When an O atom (bonded to 1 In, 1 Ga and 1 Zn; 3.32 Å from the defect) at an O vacancy (charge 0; the missing O was bonded to 2 Ga and 1 Zn; nearest metals Ga at 1.6 Å, Ga at 1.7 Å, Zn at 2.6 Å, Ga at 3.3 Å and Zn at 3.5 Å) in amorphous InGaZnO4 of low density (5.24 g/cm³) is calculated with r²SCAN (remark: not checked against measurements; a learned potential made the glass; with the core hole its sign may differ), the initial-state O 1s core-level binding energy shift relative to the O average in the defect-free film is 0.39 eV and the initial-state oxygen 1s core-electron binding energy minus that of the same atom without the defect is -0.38 eV. When an O atom (bonded to 2 Ga and 1 Zn; 3.72 Å from the defect) at an O vacancy holding two H (charge 0; as two H on metals; the missing O was bonded to 3 Ga; nearest metals Ga at 1.9 Å, Ga at 2.0 Å, Ga at 2.4 Å, Ga at 3.3 Å and Ga at 3.4 Å) in amorphous Ga-Zn-O with Ga:Zn = 2:1 is calculated with r²SCAN (remark: not checked against measurements; a learned potential made the glass; with the core hole its sign may differ), the initial-state O 1s core-level binding energy shift relative to the O average in the defect-free film is 0.53 eV and the initial-state oxygen 1s core-electron binding energy minus that of the same atom without the defect is 0.10 eV. We ran r²SCAN on an O atom (bonded to 2 In and 1 Ga; to 3 In and 1 Ga without the defect; 3.19 Å from the defect) at interstitial H (charge -1; as H on metal; nearest metals In at 1.8 Å, In at 2.5 Å, In at 2.9 Å, Zn at 3.3 Å and Zn at 3.5 Å) in amorphous In-Ga-Zn oxide (In:Ga:Zn = 4:1:1) (remark: not checked against measurements; a learned potential made the glass; usually not the lowest form at this charge; includes a lasting rearrangement of the glass; without the cell's charged background, about 0.2 eV higher per unit of positive charge; with the core hole its sign may differ) and found that its initial-state O 1s core-level binding energy shift relative to the O average in the defect-free film is -0.40 eV and its initial-state oxygen 1s core-electron binding energy minus that of the same atom without the defect is 0.06 eV. When an O atom (bonded to 1 In and 3 Zn; to 4 Zn without the defect; 3.71 Å from the defect) at an O vacancy holding one H (charge -1; as H on metal; the missing O was bonded to 1 In and 3 Zn; nearest metals Zn at 1.5 Å, Zn at 1.8 Å, In at 2.0 Å, Zn at 2.5 Å and Zn at 3.1 Å) in amorphous In-Zn-O with In:Zn = 1:3 is calculated with r²SCAN (remark: not checked against measurements; a learned potential made the glass; it may ionize in a larger cell; metals trap two of the electrons, and in HSE06 such forms are almost never as stable as charge +1; without the cell's charged background, about 0.2 eV higher per unit of positive charge; with the core hole its sign may differ), the initial-state O 1s core-level binding energy shift relative to the O average in the defect-free film is 0.45 eV and the initial-state oxygen 1s core-electron binding energy minus that of the same atom without the defect is -0.21 eV. When an O atom (bonded to 4 In; 3.25 Å from the defect) at an O vacancy (charge 0; the missing O was bonded to 3 In; nearest metals In at 1.5 Å, In at 1.8 Å, In at 3.0 Å, In at 3.6 Å and In at 3.7 Å) in amorphous In2O3 (a-In2O3) is calculated with r²SCAN (remark: not checked against measurements; a learned potential made the glass; with the core hole its sign may differ), the initial-state O 1s core-level binding energy shift relative to the O average in the defect-free film is -0.19 eV and the initial-state oxygen 1s core-electron binding energy minus that of the same atom without the defect is -0.16 eV. When an O atom (bonded to 2 In and 1 Ga; to 2 In, 1 Ga and 1 Zn without the defect; 3.02 Å from the defect) at an O vacancy (charge +2; the missing O was bonded to 3 In and 1 Zn; nearest metals In at 2.4 Å, In at 2.4 Å, In at 2.4 Å, Zn at 2.9 Å and In at 3.2 Å) in amorphous phase of In-Ga-Zn-O with 3:1:2 cation stoichiometry is calculated with r²SCAN (remark: not checked against measurements; a learned potential made the glass; without the cell's charged background, about 0.2 eV higher per unit of positive charge; with the core hole its sign may differ), the initial-state O 1s core-level binding energy shift relative to the O average in the defect-free film is -0.30 eV and the initial-state oxygen 1s core-electron binding energy minus that of the same atom without the defect is -0.33 eV. When an O atom (bonded to 4 In; 3.21 Å from the defect) at interstitial H (charge -1; as a hydroxyl; nearest metals In at 2.5 Å, In at 2.5 Å, In at 2.8 Å, In at 3.0 Å and In at 3.1 Å) in amorphous In-Ga-O with In:Ga = 3:1 is calculated with r²SCAN (remark: not checked against measurements; a learned potential made the glass; it may ionize in a larger cell; metals trap two of the electrons, and in HSE06 such forms are almost never as stable as charge +1; includes a lasting rearrangement of the glass; without the cell's charged background, about 0.2 eV higher per unit of positive charge; with the core hole its sign may differ), the initial-state O 1s core-level binding energy shift relative to the O average in the defect-free film is -0.33 eV and the initial-state oxygen 1s core-electron binding energy minus that of the same atom without the defect is -0.18 eV. We ran r²SCAN on an O atom (bonded to 2 Ga; 2.95 Å from the defect) at interstitial H (charge -1; as H on metal; nearest metals Ga at 1.5 Å, Zn at 2.6 Å, Ga at 3.0 Å, Ga at 3.0 Å and Ga at 3.1 Å) in amorphous phase of In-Ga-Zn-O with 1:3:2 cation stoichiometry (remark: not checked against measurements; a learned potential made the glass; usually not the lowest form at this charge; without the cell's charged background, about 0.2 eV higher per unit of positive charge; with the core hole its sign may differ) and found that its initial-state O 1s core-level binding energy shift relative to the O average in the defect-free film is -0.81 eV and its initial-state oxygen 1s core-electron binding energy minus that of the same atom without the defect is -0.01 eV. We ran r²SCAN on an O atom (neighbours Zn at 1.92 Å (which has 4 O), In at 2.13 Å (5 O), Ga at 2.16 Å (4 O), In at 2.21 Å (6 O); 2.45 Å from the defect) at an O vacancy (charge 0; the missing O was bonded to 2 Ga and 1 Zn; nearest metals Ga at 1.6 Å, Ga at 1.6 Å, Zn at 2.4 Å, Zn at 3.2 Å and Zn at 3.6 Å) in amorphous phase of In-Ga-Zn-O with 1:1:2 cation stoichiometry (remark: not checked against measurements; a learned potential made the glass; with the core hole its sign may differ) and found that its initial-state O 1s core-level binding energy shift relative to the O average in the defect-free film is 0.49 eV and its initial-state oxygen 1s core-electron binding energy minus that of the same atom without the defect is 0.52 eV. We ran r²SCAN on an O atom (bonded to 3 In and 1 Ga; 3.13 Å from the defect) at an O vacancy (charge 0; the missing O was bonded to 2 In and 1 Ga; nearest metals Ga at 1.6 Å, In at 1.7 Å, In at 2.2 Å, Zn at 3.8 Å and In at 3.9 Å) in amorphous phase of In-Ga-Zn-O with 2:1:1 cation stoichiometry (remark: not checked against measurements; a learned potential made the glass; with the core hole its sign may differ) and found that its initial-state O 1s core-level binding energy shift relative to the O average in the defect-free film is 0.51 eV and its initial-state oxygen 1s core-electron binding energy minus that of the same atom without the defect is 0.12 eV. We ran r²SCAN on an O atom (bonded to 1 In, 1 Ga and 1 Zn; 3.19 Å from the defect) at an O vacancy holding one H (charge -1; as H on metal; the missing O was bonded to 3 In; nearest metals In at 1.7 Å, In at 2.1 Å, In at 2.3 Å, Ga at 3.0 Å and Zn at 3.1 Å) in amorphous In-Ga-Zn oxide (In:Ga:Zn = 4:2:3) (remark: not checked against measurements; a learned potential made the glass; it may ionize in a larger cell; metals trap two of the electrons, and in HSE06 such forms are almost never as stable as charge +1; without the cell's charged background, about 0.2 eV higher per unit of positive charge; with the core hole its sign may differ) and found that its initial-state O 1s core-level binding energy shift relative to the O average in the defect-free film is -0.13 eV and its initial-state oxygen 1s core-electron binding energy minus that of the same atom without the defect is -0.06 eV. When an O atom (bonded to 4 Zn; 2.53 Å from the defect) at interstitial H (charge -1; as H on metal; nearest metals Ga at 1.6 Å, Zn at 2.0 Å, Zn at 2.1 Å, Zn at 3.2 Å and Zn at 3.3 Å) in amorphous In-Ga-Zn oxide (In:Ga:Zn = 1:3:6) is calculated with r²SCAN (remark: not checked against measurements; a learned potential made the glass; usually not the lowest form at this charge; without the cell's charged background, about 0.2 eV higher per unit of positive charge; with the core hole its sign may differ), the initial-state O 1s core-level binding energy shift relative to the O average in the defect-free film is -0.35 eV and the initial-state oxygen 1s core-electron binding energy minus that of the same atom without the defect is -0.40 eV. We ran r²SCAN on an O atom (neighbours Ga at 1.83 Å (which has 4 O), Zn at 1.86 Å (4 O), In at 2.17 Å (6 O); 2.95 Å from the defect) at an O vacancy (charge 0; the missing O was bonded to 2 In and 1 Zn; nearest metals In at 1.6 Å, In at 2.3 Å, Ga at 2.8 Å, Zn at 2.9 Å and Ga at 3.4 Å) in amorphous In-Ga-Zn oxide (In:Ga:Zn = 3:2:1) (remark: not checked against measurements; a learned potential made the glass; with the core hole its sign may differ) and found that its initial-state O 1s core-level binding energy shift relative to the O average in the defect-free film is -0.14 eV and its initial-state oxygen 1s core-electron binding energy minus that of the same atom without the defect is 0.59 eV. We ran r²SCAN on an O atom (neighbours Ga at 1.84 Å (which has 4 O), Ga at 1.90 Å (5 O), Ga at 1.91 Å (5 O); 3.94 Å from the defect) at an O vacancy holding two H (charge 0; as two H on metals; the missing O was bonded to 3 Ga; nearest metals Ga at 1.7 Å, Ga at 1.9 Å, Ga at 2.1 Å, Ga at 2.9 Å and Ga at 3.2 Å) in amorphous Ga2O3 (remark: not checked against measurements; a learned potential made the glass; with the core hole its sign may differ) and found that its initial-state O 1s core-level binding energy shift relative to the O average in the defect-free film is 0.28 eV and its initial-state oxygen 1s core-electron binding energy minus that of the same atom without the defect is -0.33 eV. When an O atom (bonded to 2 In and 1 Ga; 3.38 Å from the defect) at interstitial H (charge -1; as H on metal; nearest metals In at 1.8 Å, Ga at 2.7 Å, In at 2.9 Å, Ga at 3.3 Å and Ga at 3.7 Å) in amorphous In-Ga-Zn oxide (In:Ga:Zn = 2:2:1) is calculated with r²SCAN (remark: not checked against measurements; a learned potential made the glass; usually not the lowest form at this charge; includes a lasting rearrangement of the glass; without the cell's charged background, about 0.2 eV higher per unit of positive charge; with the core hole its sign may differ), the initial-state O 1s core-level binding energy shift relative to the O average in the defect-free film is -0.04 eV and the initial-state oxygen 1s core-electron binding energy minus that of the same atom without the defect is 0.04 eV. We ran r²SCAN on an O atom (neighbours Zn at 2.01 Å (which has 4 O), Zn at 2.02 Å (4 O), In at 2.07 Å (4 O), Zn at 2.13 Å (5 O); 2.55 Å from the defect) at an O vacancy (charge 0; the missing O was bonded to 3 In and 2 Zn; nearest metals In at 1.5 Å, Zn at 2.2 Å, Zn at 2.3 Å, In at 2.6 Å and In at 2.6 Å) in amorphous In-Zn-O with In:Zn = 1:5 (remark: not checked against measurements; a learned potential made the glass; with the core hole its sign may differ) and found that its initial-state O 1s core-level binding energy shift relative to the O average in the defect-free film is 0.50 eV and its initial-state oxygen 1s core-electron binding energy minus that of the same atom without the defect is 0.78 eV. When an O atom (bonded to 3 In and 1 Zn; 2.56 Å from the defect) at interstitial H (charge -1; as a hydroxyl; nearest metals In at 2.5 Å, Zn at 2.7 Å, In at 2.7 Å, In at 2.8 Å and In at 3.1 Å) in amorphous phase of In-Ga-Zn-O with 3:1:1 cation stoichiometry is calculated with r²SCAN (remark: not checked against measurements; a learned potential made the glass; it may ionize in a larger cell; metals trap two of the electrons, and in HSE06 such forms are almost never as stable as charge +1; includes a lasting rearrangement of the glass; without the cell's charged background, about 0.2 eV higher per unit of positive charge; with the core hole its sign may differ), the initial-state O 1s core-level binding energy shift relative to the O average in the defect-free film is -0.77 eV and the initial-state oxygen 1s core-electron binding energy minus that of the same atom without the defect is -0.03 eV. We ran r²SCAN on an O atom (bonded to 3 In and 1 Zn; 3.28 Å from the defect) at an O vacancy (charge +2; the missing O was bonded to 3 In and 1 Zn; nearest metals In at 2.1 Å, Zn at 2.5 Å, In at 2.6 Å, In at 2.6 Å and In at 3.5 Å) in amorphous In-Zn-O with In:Zn = 1:1 (remark: not checked against measurements; a learned potential made the glass; includes a lasting rearrangement of the glass; without the cell's charged background, about 0.2 eV higher per unit of positive charge; with the core hole its sign may differ) and found that its initial-state O 1s core-level binding energy shift relative to the O average in the defect-free film is 0.12 eV and its initial-state oxygen 1s core-electron binding energy minus that of the same atom without the defect is -0.01 eV.